First-principles data

the gas-phase dissociation H2 → H + H, parent molecule: hydrogen
functional: ωB97M-V//ωB97X-D3(BJ)
remark: not checked against measurements
BDE(0 K): 4.41 eV

BHCl2* → BCl2* + H* on Ni(111)
functional: optB88-vdW//rev-vdW-DF2
remark: not checked against measurements
ΔE_rxn (species adsorbed separately): -0.13 eV

initially bare Al(111), then modified (added Cl: 4.8 per nm²), recoil ejection of Cl from the surface, kick along the outward normal to the Cl atom, which has 1 Cl-Al bond to the surface and is outermost, 0.83 nm² cell at 0 K, one trajectory after a recoil of 6.594 eV
functional: r²SCAN molecular dynamics
potential energy change ΔV at 9.07 fs along the trajectory: 1.11 eV
potential energy change ΔV at 19.7 fs along the trajectory: 2.49 eV
potential energy change ΔV at 32.45 fs along the trajectory: 3.59 eV
potential energy change ΔV at 45.23 fs along the trajectory: 4.25 eV
potential energy change ΔV at 63.21 fs along the trajectory: 4.74 eV
potential energy change ΔV at 80.18 fs along the trajectory: 4.95 eV

corundum (alumina), point defect Ga(Al), total magnetization (μB): 1 for q = +1, 0 for q = 0
functional: DD-r²SCAN
charge-state transition level (0/+1) referenced to the VBM: 1.16 eV
charge-state transition level (0/+1) under the CBM: 8.99 eV

zincblende GeSi (space group #216), (H(i)–C(Si)) defect complex, an ordered alloy, charge 0, spin 1/2, about C3v symmetry, nucleus: Si with 4 Ge at 2.35 to 2.40 Å, 2.35 Å from the atom with the most spin, mean of 3 alike
functional: r²SCAN on HSE06 geometries
remark: the isotropic part lacks core polarization
Si-29 contact hyperfine constant: 11.7 MHz
²⁹Si anisotropic HFCC A_aniso (A∥ = A_iso + 2A_aniso): 0.81 MHz

tungstenite (tungsten disulfide) (space group #194), point defect Er(W)
functional: G0W0 from r²SCAN + r²SCAN+rVV10 relaxation energies
remark: the carriers may be the host's own; not converged with the cell's size; not checked against measurements; 4f levels left out
charge-state transition level (-2/-1) referenced to the VBM: 0.97 eV

S substituting for Cu at the coincidence interface of Al-terminated θ-CuAl2(001) with Ti(0001), interfacial solute density of one atom per 1.08 nm², 3:15 surface cells in coincidence at 15°, titanium layer strained by 0.1% and -3.6%
functional: r²SCAN
remark: not checked against measurements; an idealized interface, with no sites tried inside the Ti; the partner has distorted; the host has moments that may be an artifact; the interface was relaxed in a higher electronic state; the conductor would break within itself first
ΔE_FS of a substitutional solute, bulk CuAl2 site to CuAl2 fracture surface (negative if bound): -2.40 eV

gaseous AlMe3(SMe2)
functional: PBE0-D3(BJ)
Al-C bond distance, center to ligand: 1.974 Å
Al-S bond distance, center to ligand: 2.493 Å
IAO charge on the central Al: 0.97 e
Bader partial charge on the Al centre: 2.32 e

elementary step Mo(NH2)Cl4* → Mo(NH2)Cl3* + Cl* on β-Mo2N(001) (Mo/N termination)
functional: harmonic transition-state theory on r²SCAN+rVV10//rev-vdW-DF2
remark: the same calculation in rev-vdW-DF2 missed its lab check on barriers; may include the slab's own magnetism
log10 k_fwd (s⁻¹) at 200 °C: 10.1
log10 k_fwd (s⁻¹) at 300 °C: 10.6
log10 k_fwd (s⁻¹) at 400 °C: 10.9
log10 of the reverse rate constant in s⁻¹ at 300 °C, per site at unit coverages: 3.5

wurtzite GaN with Ca on 8.33% of the cation sites and Hf on 8.33% of the cation sites, stress-free, one quasi-random Ga40Ca4Hf4N48 cell, single domain
functional: r²SCAN
remark: not checked against measurements
elastic constant C11: 297 GPa
elastic constant C12: 130 GPa
elastic constant C13: 106 GPa
elastic constant C33: 297 GPa
elastic constant C44: 80 GPa

solid In(hfac)(Me)2, molecular crystal, space group I41/a, 8 formula units per primitive cell, an ordered model of a disordered crystal
functional: rev-vdW-DF2
remark: this method missed its lab check on differences between like compounds; melting and decomposition are ignored; this method overstates metal-organics' vapor pressures, on average over tenfold; the volume may be wrong, to judge by measurements; a free molecule has an imaginary mode; this functional's sublimation energies depend on the pseudopotentials
base-10 logarithm of the vapor pressure in Pa at -50 °C: -1.5
base-10 logarithm of the vapor pressure in Pa at 0 °C: 2.1
base-10 logarithm of the vapor pressure in Pa at 25 °C: 3.4
base-10 logarithm of the vapor pressure in Pa at 50 °C: 4.6
T_sub at a vapor pressure of 1 Torr: 274 K

tin-doped R3m InGaZnO4 with a dopant concentration of 1.4×10²¹ cm⁻³ (11.1% of the zinc sites), Ga and Zn on separate crystal planes, periodically arranged neutral dopants, cell fixed to the undoped r2SCAN one, spin-orbit interaction omitted
functional: HSE06 on r²SCAN geometries
remark: not checked against measurements; its carriers just fill a band of the ordered array, and might be free in a random alloy
energy of the lowest split conduction-band-edge level in the doped crystal relative to the undoped edge: -0.599 eV
fraction of conduction-band-edge spectral weight in the lowest of the split levels: 85 %
E(2nd-lowest split CBM level, doped) − E_CBM(undoped): 1.525 eV
spectral weight of the second-lowest level of the split conduction band edge: 14 %

C15 TaV2 (space group #227), geometry optimized at the r²SCAN level
functional: LAK + Boltzmann transport with a constant mean free path
remark: the same calculation in r2SCAN missed its lab check
ordinary low-field Hall coefficient R_H at 295 K (negative for electrons): 2.94 ×10⁻¹⁰ m³/C

the transition state of the gas-phase reaction HfCpCl3 + Si(OH)3(Si(OH)3) → Hf(Si(OH)3)CpCl2 + SiCl(OH)3, singlet path; second reactant: a molecular model of an oxygen vacancy, which is an Si-Si bond; surface modeled: silica
functional: ωB97X-D3(BJ)
remark: another of the model's groups binds in the highest saddle, which may lie too low
Hf···Cl separation in the bond undergoing cleavage: 4.08 Å
MBO(Hf–Cl) for the breaking bond: 0.06
length of the Si-Si bond being cleaved: 2.37 Å
Mayer bond order of the breaking Si-Si bond: 0.88
length of the forming Hf–Si bond: 3.13 Å
BO_Mayer(Hf–Si) of the forming bond: 0.04

α-cristobalite SiO2(101) with 4.9 single silanols per nm², O atom (in C6H18HfMgN3O; bonded to Hf and Mg; accepting an H bond from O) of the adsorbed product of the step Mg-O-H* + Hf(NMe2)4 → Mg-O-Hf(NMe2)3* + HNMe2 (earlier: MgCp2 binds at O-H and loses Cp as CpH, then H2O replaces the grafted group's Cp with OH, releasing CpH), coverage 0.61 per nm²
functional: HSE06 ΔSCF on r²SCAN+rVV10 geometries
remark: not checked against measurements; the product may have lower forms
ΔE_B(O 1s) relative to O bound to 2 H in H2O(g): -4.58 eV

aqueous cleavage of the Si-C bond of Si(OH)3-C2H5 (a cluster model of a low-k film, as made or after a plasma) by HF, 3 additional explicit H₂O, etchant at 1 mol L⁻¹, associative reaction path
functional: DLPNO-CCSD(T)/CBS//B3LYP-D4 plus ωB97M-V/SMD solvation
remark: this method missed its lab check
Gibbs free energy of the reactant complex relative to the separated reactants at 25 °C: 24.4 kJ mol⁻¹
free energy of TS1 (Si–F formation with H transfer) relative to the isolated reactants at 25 °C: 82.6 kJ mol⁻¹
ΔG of the adduct intermediate with respect to the separate reactants at 25 °C: 71.9 kJ mol⁻¹
Gibbs energy at 25 °C of the second transition state, where the Si–C bond is cleaved and hydrogen is transferred, referenced to infinitely separated reactants: 171.3 kJ mol⁻¹
free energy of the product complex with respect to the isolated reactants at 25 °C: -105.3 kJ mol⁻¹